r²SCAN gives Sr2LaRuO6 in P2_1/c an electron mass parallel to the b-axis of 0.76 m0 and an electron effective mass along a of 0.96 m0.

r²SCAN gives Zr2Se in P4/nmm a net magnetization of 0.070 T and a Fermi-level spin polarization of 37 %.

r2SCAN+rVV10 predicts that C12H20BPSi in P2_1 has an average electron effective mass of 4.80 m0.

r2SCAN+rVV10 predicts that C6H4N4S in Pbcn has a formation energy of 0.1 eV per atom.

r2SCAN+U gives PaNbVO6 in P-31c a DOS effective mass m_d* of the conduction band of 9.7 m0, a conduction band effective density of states N_c at 300 K of 7.6e+20 cm⁻³, an energy of the next same-spin conduction band above the lowest conduction band of 0.02 eV, a hole effective mass of 32 m0, a m*_DOS,h of 19 m0 and an effective valence band density of states (300 K) of 2e+21 cm⁻³.

r2SCAN+U predicts that ZnFe(O2)F5 in Imma has a Zn-site V_zz of 14.8 ×10²¹ V/m², a zinc electric field gradient (EFG) asymmetry parameter of 0.06, a magnitude of C_Q(Zn) of 43.7 MHz, a highest Zn NQR frequency of 13.1 MHz, a Fe-site V_zz of 3.30 ×10²¹ V/m² and an iron electric field gradient (EFG) asymmetry parameter of 0.12.

r2SCAN+rVV10 gives C4H18Ca2Cl4O8 in P2_1/c an average Bader charge of Ca of 1.65 e, an average Bader charge of H of 0.42 e, an average Bader charge of C of 0.49 e, an average Bader charge of O of -1.22 e and an average Bader charge of Cl of -0.77 e.

r²SCAN predicts that Y4Ru3Ag in P4/mmm has an Ag-site V_zz of -4.98 ×10²¹ V/m² and a silver electric field gradient (EFG) asymmetry parameter of 0.00.